| Formula | Symmetry | Functional | Mixing energy relative to CdZn₄S₂Te₃ and CdMg₄S₂Te₃ in the Cm structure [meV per atom] |
|---|---|---|---|
| CdMgZn3S2Te3 | Cm | SOGGA | -25.72 |